Relaxed structures from a DFT study of Y on Zr's site in HfZrO4 (P21)

They can include metastable forms and reference structures, such as a clean host or a free molecule. Learned potentials proposed many of the starting structures, and made any amorphous part.

A periodic cell (Hf16O64YZr15, charge +1), relaxed in r2SCAN with forces of up to 0.37 eV/Å left:
96
Lattice="-0.0046 0 10.5321 10.0993 0 5.2652 -0.0023 10.1551 5.266" pbc="T T T"
O 2.189 0.606 1.89
Y 1.1 2.519 2.459
O 2.756 3.401 3.72
O 5.286 1.266 3.853
O 0.159 6.396 3.859
O 0.145 1.229 3.971
O 0.076 3.898 4.113
O 2.89 0.757 4.549
O 7.897 0.7 4.572
Hf 4.145 2.411 5.134
O 2.374 3.461 5.181
Hf 1.176 0.025 5.439
Hf 1.109 5.225 5.353
O 7.166 3.217 5.938
O 2.168 8.308 5.958
O 4.93 1.198 6.501
O 9.85 1.22 6.463
O 4.838 6.337 6.463
O 0.051 3.801 6.677
O 4.84 3.769 6.676
O 2.22 0.847 7.107
O 2.158 5.748 7.122
O 7.225 0.671 7.217
O 7.177 5.755 7.186
Zr 6.218 7.609 7.736
Zr 6.252 2.52 7.78
Zr 1.182 7.604 7.751
Zr 1.108 2.466 7.899
Zr 3.861 0.005 8.067
Zr 3.851 5.102 8.065
Zr 8.9 5.093 8.061
Zr 3.864 10.136 8.062
O 2.869 3.262 8.516
O 7.936 3.228 8.606
O 2.899 8.302 8.604
O 7.921 8.318 8.613
O 5.204 1.264 9.131
O 0.168 6.321 9.122
O 5.224 6.349 9.143
O 0.137 1.245 9.177
O 0.216 8.859 9.345
O 5.246 8.879 9.341
O 0.189 3.787 9.369
O 5.228 3.81 9.355
O 2.78 0.797 9.784
O 7.862 0.768 9.842
O 2.819 5.845 9.805
O 7.87 5.845 9.828
Hf 3.858 2.545 10.358
Hf 8.939 2.534 10.385
Hf 3.869 7.623 10.366
Hf 8.917 7.635 10.36
Hf 1.156 5.088 10.715
Hf 6.219 5.097 10.706
Hf 6.278 10.084 10.725
O 2.256 3.361 11.245
O 7.291 3.33 11.253
O 7.249 8.323 11.255
O 2.218 8.402 11.251
O 4.844 1.285 11.718
O 9.845 6.349 11.74
O 4.844 6.354 11.748
O 9.889 1.282 11.799
O 4.839 3.808 11.977
O 4.87 8.863 11.954
O 9.911 8.861 11.953
O 7.187 0.712 12.449
O 2.162 5.808 12.451
O 7.191 5.765 12.482
Zr 6.251 2.56 12.97
Zr 6.244 7.628 13.024
Zr 1.186 7.652 12.994
Zr 8.922 5.055 13.326
Zr 3.901 5.181 13.332
Zr 8.922 10.142 13.364
O 7.983 3.206 13.855
O 7.942 8.319 13.898
O 2.874 8.39 13.887
O 5.237 6.366 14.416
O 5.26 3.816 14.564
O 0.178 8.894 14.591
O 5.239 8.895 14.601
O 2.817 5.937 15.024
O 7.9 5.789 15.1
Hf 3.865 7.637 15.638
Hf 8.928 7.609 15.637
Hf 8.887 2.536 15.669
Hf 6.22 5.074 15.976
Hf 1.156 10.124 15.996
Hf 6.212 10.151 15.968
O 7.253 8.351 16.51
O 9.909 6.381 17.015
O 9.795 3.859 17.131
O 4.86 8.878 17.202
O 9.928 8.911 17.198
Zr 8.873 10.145 18.595

A periodic cell (Hf32O128YZr31, charge +1), relaxed in r2SCAN:
192
Lattice="10.1016 -10.1551 -0.0009 -10.1016 -10.1551 0.0009 -10.097 0 -10.5312" pbc="T T T"
Hf -13.986 -15.24 -10.368
Hf -8.925 -15.222 -10.35
Hf -19.028 -10.176 -10.351
Hf -13.99 -10.156 -10.352
Hf -3.871 -10.145 -10.361
Hf -13.979 -5.054 -10.351
Hf -8.924 -5.073 -10.353
Hf -8.93 -10.158 -10.338
O -7.905 -6.881 -9.866
O -2.887 -6.903 -9.857
O -7.911 -1.85 -9.85
O -7.824 -16.945 -9.79
O -2.843 -11.957 -9.836
O -12.945 -11.949 -9.822
O -7.89 -11.929 -9.823
O -12.967 -6.854 -9.831
O -5.262 -8.868 -9.358
O -10.278 -13.929 -9.316
O -5.247 -13.933 -9.312
O -15.348 -8.872 -9.318
O -10.297 -8.876 -9.319
O -0.25 -8.929 -9.347
O -10.297 -3.813 -9.331
O -5.253 -3.806 -9.338
O -10.377 -16.446 -9.216
O -5.254 -16.482 -9.069
O -15.33 -11.431 -9.128
O -10.276 -11.408 -9.117
O -5.227 -11.406 -9.128
O -0.184 -11.443 -9.121
O -10.284 -6.345 -9.109
O -5.247 -6.339 -9.135
O -7.921 -19.716 -8.63
O -13.016 -14.535 -8.613
O -7.926 -14.497 -8.601
O -2.893 -14.514 -8.603
O -2.918 -9.475 -8.594
O -12.983 -9.427 -8.615
O -7.94 -9.433 -8.616
O -7.945 -4.389 -8.609
Y -8.995 -17.791 -8.067
Zr -13.971 -12.694 -8.061
Zr -8.899 -12.655 -8.061
Zr -3.846 -12.648 -8.069
Zr -13.943 -7.59 -8.08
Zr -8.91 -7.597 -8.058
Zr -3.875 -7.607 -8.072
Zr -8.914 -2.534 -8.062
Zr -11.307 -15.224 -7.749
Zr -6.188 -15.107 -7.72
Zr -16.34 -10.185 -7.734
Zr -1.19 -10.156 -7.719
Zr -11.276 -10.128 -7.733
Zr -6.227 -10.122 -7.736
Zr -11.277 -5.062 -7.727
Zr -6.228 -5.064 -7.728
O -12.274 -11.957 -7.179
O -2.143 -11.989 -7.178
O -7.194 -11.935 -7.19
O -12.245 -6.911 -7.184
O -7.201 -6.904 -7.19
O -2.167 -6.933 -7.202
O -7.195 -1.856 -7.183
O -7.346 -16.893 -6.784
O -9.94 -13.912 -6.678
O -4.845 -13.929 -6.658
O -14.914 -8.89 -6.67
O -9.91 -8.864 -6.666
O -4.877 -8.867 -6.668
O -9.919 -3.805 -6.665
O -4.873 -3.802 -6.664
O 0.139 -8.927 -6.569
O -4.835 -16.491 -6.483
O -9.901 -11.399 -6.467
O -4.841 -11.4 -6.469
O 0.215 -11.432 -6.458
O -9.897 -6.334 -6.459
O -4.847 -6.335 -6.454
O -14.95 -11.429 -6.449
O 0.071 -6.255 -6.418
O -2.193 -14.494 -5.954
O -7.277 -14.353 -6.024
O -12.271 -9.427 -5.953
O -7.249 -9.399 -5.962
O -2.229 -9.403 -5.956
O 2.885 -9.386 -5.987
O -7.253 -4.332 -5.957
O -2.22 -4.299 -5.978
Hf -5.954 -17.899 -5.397
Hf -11.281 -12.663 -5.449
Hf -1.16 -12.686 -5.428
Hf -6.22 -12.649 -5.43
Hf -11.257 -7.607 -5.427
Hf -6.221 -7.604 -5.43
Hf -1.175 -7.623 -5.425
Hf -6.22 -2.542 -5.419
O -7.733 -16.852 -5.334
Hf -8.993 -15.079 -5.182
Hf -3.852 -15.229 -5.085
Hf -13.9 -10.226 -5.08
Hf -8.922 -10.139 -5.091
Hf -3.886 -10.145 -5.092
Hf 1.176 -10.132 -5.097
Hf -8.925 -5.072 -5.092
Hf -3.869 -5.066 -5.089
O -2.867 -17.056 -4.57
O -7.908 -11.945 -4.562
O -2.84 -11.948 -4.555
O -7.895 -6.861 -4.554
O 2.227 -11.907 -4.541
O -2.795 -6.833 -4.529
O -2.839 -1.821 -4.541
O -5.243 -13.968 -4.078
O -0.19 -13.946 -4.057
O -10.284 -8.871 -4.061
O -5.245 -8.871 -4.061
O -5.239 -3.813 -4.054
O -0.238 -3.787 -4.067
O 4.95 -8.957 -4.036
O -0.208 -8.873 -4
O -5.24 -16.548 -3.865
O -0.188 -16.49 -3.865
O -10.275 -11.416 -3.859
O -5.234 -11.419 -3.858
O -0.163 -11.405 -3.858
O 4.888 -11.448 -3.84
O -5.215 -6.345 -3.85
O 0.059 -6.344 -3.844
O -7.934 -14.541 -3.416
O 2.228 -9.304 -3.424
O -2.849 -19.613 -3.335
O -2.895 -14.539 -3.338
O 2.165 -14.507 -3.342
O -7.939 -9.442 -3.339
O -2.91 -9.447 -3.333
O -2.888 -4.383 -3.322
Zr -3.821 -17.78 -2.762
Zr -8.914 -12.688 -2.796
Zr -3.873 -12.688 -2.798
Zr 1.181 -12.682 -2.79
Zr -8.918 -7.603 -2.791
Zr -3.872 -7.606 -2.782
Zr -3.86 -2.551 -2.766
Zr 1.109 -7.69 -2.64
Zr -6.238 -15.207 -2.488
Zr -1.167 -15.212 -2.457
Zr -1.228 -10.173 -2.462
Zr 3.871 -10.161 -2.471
Zr -6.236 -10.137 -2.458
Zr -6.24 -5.072 -2.459
Zr -1.174 -5.096 -2.475
Zr -11.261 -10.15 -2.448
O 2.867 -6.892 -2.039
O -2.141 -17.049 -1.921
O -7.208 -11.992 -1.932
O -2.161 -12.002 -1.922
O 2.879 -11.949 -1.91
O -7.2 -6.904 -1.917
O -2.126 -6.935 -1.933
O -2.154 -1.835 -1.912
O -4.87 -13.963 -1.409
O 0.179 -13.954 -1.395
O -9.919 -8.883 -1.391
O -4.87 -8.881 -1.396
O 0.142 -8.914 -1.356
O 5.211 -8.888 -1.414
O -4.873 -3.804 -1.381
O 0.183 -3.832 -1.418
O -4.877 -16.5 -1.217
O 0.227 -16.497 -1.218
O -9.899 -11.442 -1.197
O -4.858 -11.421 -1.198
O 0.187 -11.422 -1.189
O 5.24 -11.417 -1.192
O -4.849 -6.339 -1.172
O 0.169 -6.364 -1.146
O 2.799 -9.373 -0.75
O -2.202 -14.495 -0.691
O 2.84 -14.455 -0.709
O -7.263 -9.401 -0.7
O -2.221 -9.415 -0.692
O 7.877 -9.4 -0.716
O -2.201 -4.353 -0.708
O 2.843 -4.35 -0.731
Hf -1.171 -17.758 -0.165
Hf -6.226 -12.703 -0.176
Hf -1.175 -12.696 -0.155
Hf 3.87 -12.679 -0.169
Hf -6.234 -7.609 -0.158
Hf 3.872 -7.609 -0.189
Hf -1.171 -2.549 -0.169
Hf -1.205 -7.62 -0.128

A periodic cell (Hf16O64YZr15, charge +1), relaxed in HSE06 with forces of up to 0.18 eV/Å left:
96
Lattice="-0.0046 0 10.5321 10.0993 0 5.2652 -0.0023 10.1551 5.266" pbc="T T T"
O 2.209 0.615 1.882
Y 1.106 2.51 2.465
O 2.754 3.408 3.742
O 5.28 1.265 3.841
O 0.161 6.387 3.849
O 0.131 1.217 3.961
O 0.058 3.893 4.108
O 2.893 0.758 4.53
O 7.905 0.7 4.563
Hf 4.145 2.405 5.129
O 2.361 3.444 5.15
Hf 1.178 0.026 5.439
Hf 1.112 5.224 5.352
O 7.163 3.218 5.953
O 2.159 8.306 5.969
O 4.941 1.195 6.5
O 9.858 1.214 6.471
O 4.849 6.333 6.469
O 0.052 3.8 6.693
O 4.838 3.764 6.684
O 2.24 0.878 7.097
O 2.173 5.767 7.121
O 7.241 0.687 7.214
O 7.197 5.775 7.184
Zr 6.218 7.603 7.737
Zr 6.246 2.514 7.777
Zr 1.179 7.599 7.752
Zr 1.105 2.464 7.895
Zr 3.858 0.003 8.066
Zr 3.849 5.095 8.061
Zr 8.899 5.083 8.061
Zr 3.859 10.129 8.062
O 2.846 3.282 8.509
O 7.909 3.244 8.608
O 2.878 8.317 8.608
O 7.901 8.336 8.617
O 5.198 1.263 9.116
O 0.167 6.317 9.109
O 5.22 6.345 9.129
O 0.141 1.246 9.163
O 5.216 3.809 9.347
O 0.204 8.854 9.342
O 5.234 8.875 9.338
O 0.181 3.782 9.362
O 2.784 0.8 9.772
O 7.862 0.762 9.832
O 2.83 5.842 9.794
O 7.878 5.841 9.819
Hf 3.855 2.543 10.356
Hf 8.932 2.526 10.386
Hf 3.864 7.618 10.366
Hf 8.913 7.628 10.36
Hf 1.166 5.079 10.716
Hf 6.223 5.09 10.709
Hf 6.282 10.077 10.722
O 7.278 3.324 11.263
O 2.257 3.362 11.256
O 7.242 8.321 11.264
O 2.213 8.407 11.263
O 4.853 1.284 11.725
O 9.861 6.346 11.742
O 9.898 1.28 11.807
O 4.856 6.35 11.759
O 4.845 3.81 11.995
O 4.875 8.862 11.97
O 9.915 8.858 11.968
O 7.206 0.727 12.449
O 2.191 5.83 12.452
O 7.215 5.784 12.48
Zr 6.252 2.556 12.972
Zr 1.184 7.649 12.993
Zr 6.245 7.625 13.023
Zr 8.927 5.052 13.329
Zr 3.911 5.185 13.332
Zr 8.916 10.132 13.365
O 7.965 3.227 13.857
O 7.922 8.332 13.904
O 2.852 8.414 13.889
O 5.236 6.366 14.398
O 5.258 3.812 14.563
O 0.164 8.888 14.589
O 5.224 8.894 14.598
O 2.825 5.945 15.013
O 7.911 5.785 15.094
Hf 3.861 7.635 15.641
Hf 8.924 7.602 15.639
Hf 8.885 2.533 15.669
Hf 6.224 5.07 15.978
Hf 1.16 10.118 15.995
Hf 6.213 10.148 15.972
O 7.243 8.346 16.52
O 9.924 6.377 17.02
O 9.798 3.856 17.143
O 4.863 8.875 17.218
O 9.931 8.909 17.215
Zr 8.876 10.141 18.597

A periodic cell (Hf16O64YZr15, charge +1), relaxed in DD-RSH-CAM:
96
Lattice="-0.0046 0 10.5321 10.0993 0 5.2652 -0.0023 10.1551 5.266" pbc="T T T"
O 2.236 0.636 1.86
Y 1.115 2.491 2.472
O 2.744 3.433 3.728
O 5.255 1.26 3.818
O 0.149 6.37 3.835
O 0.118 1.205 3.95
O 0.048 3.878 4.121
O 7.884 0.723 4.549
O 2.866 0.778 4.504
Hf 4.13 2.392 5.125
O 2.382 3.473 5.122
Hf 1.11 5.217 5.345
Hf 1.176 0.016 5.44
O 7.184 3.24 5.976
O 2.179 8.32 5.986
O 4.957 1.183 6.481
O 9.879 1.207 6.46
O 4.863 6.322 6.453
O 4.847 3.749 6.7
O 0.071 3.799 6.716
O 2.263 0.907 7.077
O 2.191 5.783 7.106
O 7.261 0.71 7.203
O 7.219 5.798 7.172
Zr 6.223 7.59 7.744
Zr 6.252 2.501 7.779
Zr 1.184 7.587 7.757
Zr 1.107 2.452 7.911
Zr 3.849 5.087 8.059
Zr 8.893 5.063 8.058
Zr 3.855 10.116 8.057
O 2.827 3.309 8.524
O 7.887 3.27 8.623
O 2.859 8.339 8.623
O 7.874 8.361 8.639
O 0.119 1.23 9.149
O 5.176 1.256 9.089
O 0.151 6.305 9.09
O 5.205 6.34 9.112
O 0.17 3.771 9.379
O 5.199 3.802 9.362
O 0.189 8.841 9.363
O 5.218 8.869 9.359
O 2.759 0.823 9.748
O 7.841 0.78 9.815
O 2.808 5.86 9.776
O 7.863 5.855 9.804
Hf 3.851 2.527 10.357
Hf 8.92 2.51 10.383
Hf 3.856 7.606 10.368
Hf 8.905 7.613 10.364
Hf 1.169 5.068 10.716
Hf 6.228 5.076 10.704
Hf 6.288 10.065 10.722
O 7.299 3.337 11.282
O 2.276 3.378 11.277
O 7.264 8.339 11.291
O 2.235 8.431 11.284
O 4.872 1.279 11.703
O 4.869 6.341 11.743
O 9.872 6.344 11.73
O 9.91 1.277 11.795
O 4.871 3.806 12.01
O 4.893 8.85 11.994
O 9.933 8.851 11.993
O 7.226 0.747 12.438
O 2.213 5.86 12.429
O 7.232 5.805 12.465
Zr 6.258 2.547 12.979
Zr 1.191 7.636 13.002
Zr 6.251 7.612 13.031
Zr 8.923 5.04 13.321
Zr 3.91 5.177 13.317
Zr 3.85 10.146 13.323
Zr 8.916 10.124 13.359
O 7.949 3.247 13.875
O 2.826 8.442 13.905
O 7.904 8.356 13.919
O 5.22 6.356 14.379
O 5.25 3.805 14.577
O 0.145 8.875 14.61
O 5.208 8.888 14.617
O 2.804 5.96 14.989
O 7.896 5.8 15.077
Hf 3.855 7.622 15.641
Hf 8.917 7.587 15.644
Hf 8.883 2.522 15.678
Hf 6.234 5.057 15.976
Hf 1.167 10.106 15.993
Hf 6.218 10.134 15.972
O 7.262 8.364 16.541
O 9.942 6.373 17.007
O 9.817 3.846 17.163
O 4.877 8.863 17.24
O 9.948 8.903 17.241
Zr 8.868 10.128 18.596
